First-principles data

compound  symmetry  system  theory  remark  magnetic moment [μB per atom]
TiTaFeCo  No. 216  -1% (001) biaxial strain  HSE  doubtful  0.46
FeCoSi  P63/mmc  -  LDA (VWN)  -  0.63
MnPtS₂  No. 166  -  HSE  -  0.60
Co₃Ge  No. 225  -  PBEsol+SOC  -  0.95